Computed values

TaRuCoAl in P4mm by revPBE → N(E) within ~0.2 eV of E_F 0.564 states/eV per atom, mean Fermi speed 2.834 10⁵ m/s
Ca2N in R-3m, (11-20) surface, 3.6 Å film by GGA-PBEsol → N(E) within ~0.2 eV of E_F 0.389 states/eV per atom
Au5Ag in C2/m by WC → N(E) within ~0.2 eV of E_F 0.270 states/eV per atom
LuAu2In in Fm-3m, (110) surface, 4.9 Å film by r²SCAN → N(E) within ~0.2 eV of E_F 0.541 states/eV per atom
Mo2Co2Ni in I4/mmm, (110) surface plane, 3.7 Å film by LDA → N(E) within ~0.2 eV of E_F 1.406 states/eV per atom, spin polarization around the Fermi energy -46.17 %, maximum local spin moment 1.301 Bohr magnetons
BVCGe in R3m, sheet, 2 layers by PBE+D3(BJ) → N(E) within ~0.2 eV of E_F 0.486 states/eV per atom
Ca3GaAl2Sb in Imm2, (100) surface plane, 10.8 Å film by GGA-PBE → N(E) within ~0.2 eV of E_F 0.445 states/eV per atom
NbWS2Se2 in Cm by LDA → N(E) within ~0.2 eV of E_F 0.502 states/eV per atom
NbW2Mo2 in Cm, (010) surface plane, 6.8 Å film by r²SCAN → N(E) within ~0.2 eV of E_F 0.937 states/eV per atom
Ag2CuSn in P21/m, (100) surface plane, 14.6 Å film by GGA-PBE → N(E) within ~0.2 eV of E_F 0.284 states/eV per atom
ordered PtGe0.5Si0.5 in Pmn21, (100) surface plane, 3.7 Å film by GGA-PBE → N(E) within ~0.2 eV of E_F 0.488 states/eV per atom
TaSe2 in P63/mmc by LDA → N(E) within ~0.2 eV of E_F 0.837 states/eV per atom